Calculated properties

At the ωB97M-V/SMD//B3LYP-D4 with no outer waters level, [Cd(C3H4N2)(H2O)5]²⁺ dissolved in water (octahedral, singlet, ligand bound by 1 ring N, protonated at ring N; ligand, in any protonation state: imidazole) shows a Wiberg bond order from Cd to the ligand's ring N of 0.20, a lowest Wiberg bond order from Cd to water of 0.09 and a highest Wiberg bond order from Cd to water of 0.11.